First-principles data

aqueous [BiF2(H2O)5]⁺, distorted pentagonal bipyramidal, singlet / ωB97M-V/SMD//B3LYP-D4 with no outer waters / lowest Wiberg bond order from Bi to F 0.46 / highest Wiberg bond order from Bi to F 0.49 / lowest Wiberg bond order from Bi to water 0.14 / highest Wiberg bond order from Bi to water 0.25